Compound & Symmetry & Method & HSE06 main Raman peak position in the region above 50 cm⁻¹ [cm^-1] & HSE06-calculated scattering efficiency S of the strongest Raman band above 50 cm⁻¹ [10⁻⁹ per cm and steradian] & Total Raman scattering efficiency above 50 cm⁻¹ (HSE06, LO modes excluded) [10⁻⁹ per cm and steradian] & HSE06 area fraction of the strongest peak in the Raman spectrum [%] & Frequency of the highest optical mode at Γ calculated with the HSE06 hybrid functional, neglecting LO–TO splitting [cm^-1] \\
\hline
MgZnO2 & P3m1 & hybrid DFT (HSE06) & 139 & 12.0 & 36.8 & 32 & 548 \\